Ga2O3 [Ia-3]; r2SCAN; net magnetic moment μ 0.0 Bohr magnetons per atom
A15 Nb3Ge; r2SCAN; heat of formation -0.3 eV atom⁻¹
Al8Lu3Tm [P3m1]; r2SCAN, from the Fermi surface; average plasma frequency 4.20 eV
V7Te [Im-3m]; a learned potential, on slabs that it relaxed and DFT didn't; average surface energy of the equilibrium crystal shape from slabs relaxed with a machine-learned potential rather than DFT 2.34 J/m²; relative area of the predominant {hkl} family on the equilibrium crystal shape (ECS), from MLIP-optimized slabs without DFT reoptimization 49 %; flatness of the equilibrium crystal shape from slabs relaxed with a machine-learning potential rather than DFT 1; Wulff shape elongation (MLIP-relaxed slabs, no DFT relaxation) 1; Wulff particle sphericity Ψ (surface slabs relaxed by a machine-learning force field, not DFT) 0.97
AlZnNa7Si3O12 [P1]; r2SCAN; modulus of rigidity 36 GPa; E 93 GPa
AlBeCo2 [Fm-3m], (110) face; the study of adsorption in HSE06 (starting from r2SCAN's structures); E_ads of COOH (HSE06) -1.96 eV; E_ads of HCOO (HSE06) -2.14 eV; COOH adsorption energy minus HCOO adsorption energy with the HSE06 hybrid functional 0.18 eV
BeCdO2 [I-42d]; r2SCAN; mass per unit volume 6.15 g/cm^3; signed distance to the hull of all other phases (positive above) 108 meV atom⁻¹; cohesive energy per atom 4.65 eV atom⁻¹
Mo3Nb2O14 [Pmn21]; r2SCAN; heat of formation -2.4 eV atom⁻¹
Fe5Pt4Au [P4/m], (110) surface; r2SCAN; surface energy σ 2.1 J/m²
MnGe2O6 [P42/mnm], (110) face; r2SCAN+U; surface energy σ 1.1 J/m²
ZrAg2O3 [C2/m]; r2SCAN; heat of formation -1.9 eV atom⁻¹
Zr3Be2Si2Bi2 [P-3m1], (0001) surface; r2SCAN; surface energy σ 0.1 J/m²
Al4Ir3CoY4 [Pm]; r2SCAN; heat of formation -0.8 eV atom⁻¹
Mg6B14O26(SO4) [F23]; HSE06; computed minimum direct band gap 6.62 eV
ReTi2 [I4/mmm]; r2SCAN; computed E_g 0.0 eV
ilmenite-type TiNiO3, (10-14) face, on: cation; r2SCAN (remark: with the H2O split); adsorption energy of H2O at a cation site -1.29 eV; relative energy of adsorption ΔE_ad(CO) − ΔE_ad(H2O) at a surface metal or metalloid ion 0.47 eV
SnGe2Si [Cmcm]; r2SCAN; bulk modulus B 66 GPa
Au2Y [I4/mmm]; r2SCAN+rVV10; modulus of rigidity 43 GPa; E 114 GPa
Al8Sn5N8 [P3m1], (0001) surface; r2SCAN (remark: on the first side of (0001), next to Sn); energy barrier for dissociating gaseous H2 on the surface (r²SCAN) 1.31 eV; r2SCAN transition-state energy for H2 dissociation 1.31 eV; E_ads(dissociated H2, adjacent fragments, r2SCAN) 0.87 eV
CuRb3O2 [P41212]; r2SCAN+rVV10; mass per unit volume 4.28 g/cm^3; signed distance to the hull of all other phases (positive above) -72 meV atom⁻¹; cohesive energy per atom 3.22 eV atom⁻¹
Nd2Te3O12 [P-3m1]; HSE06; heat of formation -1.7 eV atom⁻¹
V4Al11O24 [R3]; HSE06; computed E_g 2.4 eV
ReTa2P [I-42m]; r2SCAN+rVV10; bulk modulus B 270 GPa
TaTbNd2N4 [C2/c]; PBEsol; mass per unit volume 10.14 g/cm^3; signed distance to the hull of all other phases (positive above) 20 meV atom⁻¹; density of states at the Fermi level 0.23 per eV per atom
Zr3NS4 [R-3m]; r2SCAN; computed E_g 0.0 eV
HfZnY2Rb4O8 [Cmce]; r2SCAN+rVV10; bulk modulus B 91 GPa
FeAsO4 [P3121], V_{O}^{0}, O-rich growth conditions; r2SCAN+U; formation enthalpy 2.9 eV
CrB-type CaSi; r2SCAN; mass per unit volume 2.39 g/cm^3; cohesive energy per atom 3.98 eV atom⁻¹; density of states at the Fermi level 0.368 per eV per atom; vs expt.: density = 2.39 g/cm³
Zr10Lu9N20 [R-3m]; r2SCAN; mass per unit volume 9.31 g/cm^3; cohesive energy per atom 6.85 eV atom⁻¹; density of states at the Fermi level 0.246 per eV per atom
Al8Th3Pr [Pmmn]; r2SCAN (remark: 4f moments left out); largest local moment 0.21 μB; net magnetization 0.01 T; magnitude of the spin polarisation P at the Fermi energy 15 %
Sn2AlLiF12 [P-1]; r2SCAN; modulus of rigidity 34 GPa; E 72 GPa
LiMg5Nb5O21S [P1], spin polarisation off; r2SCANh; average volume per atom 13 Å^3/atom